DFT results

## an isolated pair of neutral Br and Hf atoms, lowest electronic state found, spin-unrestricted
scalar-relativistic r2SCAN results
net unpaired electron count at an internuclear distance of 1.4 Å: 1
net unpaired electron count at an internuclear distance of 1.5 Å: 1
net unpaired electron count at an internuclear distance of 1.6 Å: 1
net unpaired electron count at an internuclear distance of 1.8 Å: 1
net unpaired electron count at an internuclear distance of 2 Å: 1
net unpaired electron count at an internuclear distance of 2.2 Å: 1